{"formula": "Rh5NiMg4", "sg": "P4/mmm, No. 123", "xc": "DFT-r2SCAN", "resistivity times mean free path along worst axis [×10⁻¹⁶ Ω m²]": 17.1, "spin polarisation of current [%]": 18}
{"formula": "Sn6Nb6Sr", "sg": "P6/mmm, No. 191", "xc": "DFT-r2SCAN", "resistivity times mean free path along worst axis [×10⁻¹⁶ Ω m²]": 49.0}
{"formula": "Fe2PdAu", "sg": "P4/mmm", "xc": "DFT-r2SCAN", "resistivity times mean free path along worst axis [×10⁻¹⁶ Ω m²]": 11.2, "spin polarisation of current [%]": 33}
{"formula": "IrRuLaSi2", "sg": "I-4m2, No. 119", "xc": "DFT-r2SCAN", "resistivity times mean free path along worst axis [×10⁻¹⁶ Ω m²]": 23.5}
{"formula": "HfZr2Co", "sg": "Pnma", "xc": "DFT-r2SCAN", "resistivity times mean free path along worst axis [×10⁻¹⁶ Ω m²]": 22.1}
{"formula": "ZrNb2Al5", "sg": "I4/mmm", "xc": "DFT-r2SCAN", "resistivity times mean free path along worst axis [×10⁻¹⁶ Ω m²]": 31.3}
{"formula": "Sn7Pt2Ca3", "sg": "Cmmm, No. 65", "xc": "DFT-r2SCAN", "resistivity times mean free path along worst axis [×10⁻¹⁶ Ω m²]": 37.6}
{"formula": "Ag4MgCa3", "sg": "P4/mmm, No. 123", "xc": "DFT-r2SCAN", "resistivity times mean free path along worst axis [×10⁻¹⁶ Ω m²]": 13.9}
{"formula": "Zr4In2CP", "sg": "P-3m1", "xc": "DFT-r2SCAN", "resistivity times mean free path along worst axis [×10⁻¹⁶ Ω m²]": 51.5}
{"formula": "Y6CP2Se3", "sg": "C2/m, No. 12", "xc": "DFT-r2SCAN", "resistivity times mean free path along worst axis [×10⁻¹⁶ Ω m²]": 29.9}
{"formula": "Pt2FeO6", "sg": "P-31m, No. 162", "xc": "DFT-r2SCAN", "resistivity times mean free path along worst axis [×10⁻¹⁶ Ω m²]": 69.4, "spin polarisation of current [%]": -98}
{"formula": "Rh4SiSb3", "sg": "Pm, No. 6", "xc": "DFT-r2SCAN", "resistivity times mean free path along worst axis [×10⁻¹⁶ Ω m²]": 31.7}
{"formula": "CuRu3Ca2Ge4", "sg": "P-4m2, No. 115", "xc": "DFT-r2SCAN", "resistivity times mean free path along worst axis [×10⁻¹⁶ Ω m²]": 33.1}
{"formula": "ZnCu2Mg2", "sg": "Immm, No. 71", "xc": "DFT-r2SCAN", "resistivity times mean free path along worst axis [×10⁻¹⁶ Ω m²]": 13.9}
{"formula": "RhMnTeO6", "sg": "P-31c, No. 163", "xc": "r2SCAN+U", "resistivity times mean free path along worst axis [×10⁻¹⁶ Ω m²]": 58.6, "spin polarisation of current [%]": 100}
{"formula": "GaMnHf2", "sg": "P4/mmm, No. 123", "xc": "DFT-r2SCAN", "resistivity times mean free path along worst axis [×10⁻¹⁶ Ω m²]": 38.0}
{"formula": "Co3WZr2", "sg": "R-3m, No. 166", "xc": "DFT-r2SCAN", "resistivity times mean free path along worst axis [×10⁻¹⁶ Ω m²]": 30.0}
{"formula": "Zn2Rh4NiGe", "sg": "P4/mmm, No. 123", "xc": "DFT-r2SCAN", "resistivity times mean free path along worst axis [×10⁻¹⁶ Ω m²]": 24.0, "spin polarisation of current [%]": 43}
{"formula": "In2ScLa2", "sg": "C2/m, No. 12", "xc": "DFT-r2SCAN", "resistivity times mean free path along worst axis [×10⁻¹⁶ Ω m²]": 86.8, "spin polarisation of current [%]": 11}
{"formula": "Sr2Ag5Zn4", "sg": "Fmmm", "xc": "DFT-r2SCAN", "resistivity times mean free path along worst axis [×10⁻¹⁶ Ω m²]": 20.4}
{"formula": "RhVNb", "sg": "Imma, No. 74", "xc": "DFT-r2SCAN", "resistivity times mean free path along worst axis [×10⁻¹⁶ Ω m²]": 20.0}
{"formula": "Y4SiPS2", "sg": "P2/m, No. 10", "xc": "DFT-r2SCAN", "resistivity times mean free path along worst axis [×10⁻¹⁶ Ω m²]": 26.5}
{"formula": "Pd2SbO6", "sg": "P42/mnm, No. 136", "xc": "DFT-r2SCAN", "resistivity times mean free path along worst axis [×10⁻¹⁶ Ω m²]": 51.2}
{"formula": "Al3NiLa", "sg": "I4mm, No. 107", "xc": "DFT-r2SCAN", "resistivity times mean free path along worst axis [×10⁻¹⁶ Ω m²]": 14.5}
{"formula": "Y3Ni4Al2", "sg": "C2/m", "xc": "DFT-r2SCAN", "resistivity times mean free path along worst axis [×10⁻¹⁶ Ω m²]": 27.3}
{"formula": "PdZrHf", "sg": "P4/mmm, No. 123", "xc": "DFT-r2SCAN", "resistivity times mean free path along worst axis [×10⁻¹⁶ Ω m²]": 17.1}
{"formula": "Sn2Au3Si", "sg": "C2/c, No. 15", "xc": "DFT-r2SCAN", "resistivity times mean free path along worst axis [×10⁻¹⁶ Ω m²]": 22.9}
{"formula": "Sn3Cu5Ca4", "sg": "Cm, No. 8", "xc": "DFT-r2SCAN", "resistivity times mean free path along worst axis [×10⁻¹⁶ Ω m²]": 72.7}
{"formula": "LiGe", "sg": "I41/amd, No. 141", "xc": "DFT-r2SCAN", "resistivity times mean free path along worst axis [×10⁻¹⁶ Ω m²]": 21.3}
{"formula": "InAgBa4", "sg": "C2/c, No. 15", "xc": "DFT-r2SCAN", "resistivity times mean free path along worst axis [×10⁻¹⁶ Ω m²]": 69.3}
{"formula": "CaV2Ru3", "sg": "P4/mmm", "xc": "DFT-r2SCAN", "resistivity times mean free path along worst axis [×10⁻¹⁶ Ω m²]": 20.7}
{"formula": "Ca4Al3Si", "sg": "Pmm2", "xc": "DFT-r2SCAN", "resistivity times mean free path along worst axis [×10⁻¹⁶ Ω m²]": 35.5}